DFT results

| Crystal | Symmetry | Case | Method | Remark | Result |
|---|---|---|---|---|---|
| inverse perovskite La3InO | - | bismuth incorporated on the indium sublattice, on 1 of 8 sublattice sites | vdW-DF3-opt2 | doubtful: it includes the strain energy of another functional's geometry | ΔE_sub -0.48 eV |
| ordered In0.5Ga0.5S | C2/m, monoclinic | - | PBEsol+D3 | doubtful: it includes the strain energy of another functional's geometry | enthalpy of mixing ΔH_mix from the R-3m end members GaS and InS 11.57 meV per atom |
| intermetallic MoIr8 | - | (100)-oriented film, ~8 Å thick ({110} of the parent cubic lattice), outermost Ir replaced by Pt | SOGGA | - | WF 5.24 eV |
| intermetallic CrIr5 | Amm2, orthorhombic | neutral iridium vacancy (site 2 of 5), 36-atom simulation cell | DFT-HSE06 | - | DOS within ~0.4 eV of E_F 0.693 states/eV per atom |
| MnRe3Al2 | Amm2 | - | SOGGA | - | DOS within ~0.4 eV of E_F 0.520 states/eV per atom; enthalpy of mixing ΔH_mix from the I4/mmm end members Mn2Al and Re2Al 29.99 meV per atom |
| intermetallic Ba4PdAu3 | Pmm2, orthorhombic | - | N12 | - | DOS within ~0.4 eV of E_F 0.635 states/eV per atom |
| ringwoodite (dimagnesium silicate) | - | cobalt incorporated on the magnesium sublattice, on 1 of 16 sublattice sites | r2SCAN+rVV10 | - | total spin magnetic moment of the cell 3 μ_B; largest atomic spin magnetic moment 2.603 μ_B |
| intermetallic Sc4Ru2PdGa | R-3m, rhombohedral | - | PET-OMAD-S (machine-learned potential) | - | VRH shear modulus G 46.16 GPa; Hill-averaged Young's modulus 123.1 GPa; stiffness matrix element C11 190.4 GPa; stiffness matrix element C12 96.32 GPa; stiffness matrix element C13 83.15 GPa; stiffness matrix element C33 202.3 GPa |
| CaV2O6 | C2/m | Bi substituting for V, 1 in 6 | DFT-HSE06 | - | theoretical largest E_g near the Fermi energy 4.007 eV; theoretical energy of the lowest unoccupied state relative to the highest occupied state 4.007 eV |
| Sn2Te3 (tin telluride) | R-3m, rhombohedral | free-standing 2D crystal, 1-layer slab | DFT (LDA) | doubtful | energy of cleavage 0.29 J m-2 |
| K2H6CoP2O8 | C2/m | neutral H vacancy (next to 1 P), 38-atom cell | BLYP | - | total spin magnetic moment of the cell 5 μ_B; largest atomic spin magnetic moment 2.525 μ_B |
| intermetallic Pd2Ag5 | C2/m, monoclinic | neutral palladium vacancy, 28-atom supercell, Ag-rich conditions | DFT-r2SCAN | - | E_f 0.77 eV |
| merenskyite (palladium ditelluride) | - | gold incorporated on the palladium sublattice, on 1 of 9 sublattice sites | MS-PBEl | doubtful: it includes the strain energy of another functional's geometry | ΔE_sub 0.86 eV |
| HfV3In2C2 (hafnium vanadium indium carbide) | P3m1, trigonal | (11-20) face, 6.1 Å slab | DFT-r2SCAN | - | WF 3.73 eV |
| LaCrFeP2 (lanthanum chromium iron phosphide) | I-4m2, tetragonal | tungsten incorporated on the chromium sublattice, on 1 of 5 sublattice sites | HSE03 | - | DOS within ~0.4 eV of E_F 0.374 states/eV per atom; degree of spin polarisation around E_F 5.05 %; total spin magnetic moment of the cell 18.93 μ_B; largest atomic spin magnetic moment 2.282 μ_B |
| ordered In0.5Ga0.5As(010) | Pmc21, orthorhombic | 21.6 Å slab | MACE-MPA-0 (machine-learned potential) | - | surface energy per unit area 0.47 J m-2 |
| ordered SnS0.5Se1.5 | Pmn21, orthorhombic | free-standing 2D crystal, 1-layer slab | r2SCAN+D3(BJ) | - | energy of cleavage 0.28 J m-2 |
| tetragonal Pt3Al | P4/mbm, tetragonal | gold incorporated on the aluminum sublattice, on 1 of 8 sublattice sites | DFT-r2SCAN | - | lattice parameter a 5.519 angstrom; c lattice constant 7.808 angstrom; ⟨d⟩ from the doped site to its 10 NNs 2.817 angstrom; volume change per atom 0.785 % |
| SrZn2As2 | I4/mmm | (100) surface, 8.0 Å film | DFT-HSE06 | - | theoretical minimum vertical band gap 0.640 eV |
| Zr2PbC MAX phase(11-20) | - | 6.7 Å slab | DFT-r2SCAN | - | DOS within ~0.2 eV of E_F 0.634 states/eV per atom |
| zirconium monosulfide | P4/nmm, tetragonal | chlorine incorporated on the sulfur sublattice, on 1 of 16 sublattice sites | DFT-PBEsol | - | ΔE_sub 1.48 eV |
| intermetallic PtPd3Ni4(100) | I4/mmm, tetragonal | 3.8 Å slab | r2SCAN+rVV10 | - | WF 4.96 eV |
| Al4NPAs2 | Pmm2, orthorhombic | neutral arsenic-on-aluminum antisite defect (next to 1 N), vs. pure elements, 32 atoms/cell | DFT-HSE06 | doubtful: it includes the strain energy of another functional's geometry | E_f 2.66 eV |
| Ag2Sn | - | (100) film, about 7 Å thick, with Zr for the outermost Sn | DFT-r2SCAN | - | WF 3.63 eV |
| La4SbSe2S | Imma, orthorhombic | neutral antimony-on-sulfur antisite defect, vs. pure elements, 32 atoms/cell | SevenNet-0 (machine-learned potential) | - | E_f 1.66 eV |
| triclinic CaGe2O5 | - | barium incorporated on the calcium sublattice, on 1 of 4 sublattice sites | DFT-HSE06 | - | lattice parameter a 5.550 angstrom; cell parameter along the b axis 5.560 angstrom; c lattice constant 6.943 angstrom; ⟨d⟩ from the doped site to its 8 NNs 2.677 angstrom; volume change per atom 3.193 % |
| AlBAs2(11-20) | R3m, rhombohedral | 3.7 Å slab | DFT-r2SCAN | - | valence band maximum below the vacuum level 5.63 eV |
| Mg2SeI2 | R-3m, rhombohedral | - | optB88-vdW | - | harmonic average of the effective mass of holes over crystal directions 0.580 m_e |
| Zn4SeTeS2 | Cm, monoclinic | - | DFT-PBEsol | - | m_e* 0.13 m_e |
| intermetallic USn3 | P4/mmm, tetragonal | - | DFT-PBEsol | - | lattice parameter a 4.562 angstrom; c lattice constant 4.534 angstrom |
| PtTe (platinum telluride) | R-3m, rhombohedral | selenium incorporated on the tellurium sublattice, on 1 of 26 sublattice sites | r2SCAN+D3(BJ) | - | DOS within ~0.4 eV of E_F 0.420 states/eV per atom |
| SrPtPoO6(11-20) | P312, trigonal | 8.1 Å slab | DFT-PBEsol | doubtful: the cell isn't fully relaxed | valence band maximum below the vacuum level 5.77 eV |